Calculated properties

formula & space group & case & functional & volume [Å³ per atom] \\
\hline
AlBP$_2$ & #156 & -0.5% equibiaxial strain in (11-20) & PBEsol & 15.6 \\